Simulation summary

With vdW-DF-cx, we obtain for Cu_{Ge} in Co3NiGeSi3 [R3] (1 out of 4) (remark: doubtful: it includes the strain energy of another functional's geometry) an energy of substitution of -0.14 eV.